Q: What does r²SCAN give for MoWVNb [F-43m]?
A: The intensity reflection coefficient at 450 nm is 58 %, the intensity reflection coefficient at 550 nm is 58 %, the intensity reflection coefficient at 633 nm is 59 % and the intensity reflection coefficient at 650 nm is 59 %.

Q: What does r²SCAN give for CoErSi2 [Cmcm]?
A: The B_0 is 137 GPa.

Q: What does r²SCAN give for GaRh [P213]?
A: The nearest-neighbour bond length d(Rh–Ga) is 2.51 angstrom.

Task: estimate the r²SCAN result for W3PaRb2O12 [R-3m].
Answer: resistivity–mean free path product along the worst axis 45.1 ×10⁻¹⁶ Ω m²

Q: What does r²SCAN give for Mn12Zr [C2]?
A: The smallest manganese–manganese separation d_min is 2.47 angstrom and the nearest-neighbour bond length d(Zr–Mn) is 2.97 angstrom.

Task: estimate the r2SCAN+rVV10 result for Rb4TeS [P4/mmm].
Answer: electron effective mass m_n* (density of states) 0.34 m₀, conduction band effective density of states N_c at 300 K 5.1e+18 cm⁻³, energy separation between the two lowest conduction bands 0.86 eV, hole effective mass 6.9 m₀, m_dh* 13 m₀ and effective DOS N_v (T = 300 K) 1.2e+21 cm⁻³

Q: What does HSE give for Ag3C2O6 [P-1]?
A: The largest sphere-integrated Ag moment magnitude is 0.36 μB.

Q: What does r2SCAN+U give for V2Li6OF11 [P1]?
A: The spin splitting between the valence band edges is 2.53 eV and the energy separation between the spin-up and spin-down conduction band minima is 0.97 eV.

Task: estimate the HSE result for La3NS3 [Pnma].
Answer: calculated smallest direct band-gap energy E_g,dir 2.17 eV and calculated electronic band gap E_g with SOC included 2.14 eV

Task: estimate the r²SCAN result for GaIn4La5 [P4/mmm].
Answer: principal component of the electric field gradient at the gallium site 0.36 ×10²¹ V/m², gallium electric field gradient (EFG) asymmetry parameter 0.00, Ga NQCC (absolute value) 1.48 MHz and highest Ga NQR frequency 0.740 MHz

Q: What does r2SCAN+U give for FeK2O4 [Pnma]?
A: The CBM effective mass is 5.20 m₀.

Task: estimate the r²SCAN result for Sn6InNi4 [I-42m].
Answer: wavelength of the dip in reflectivity 520 nm and minimum reflectance of the dip 54 %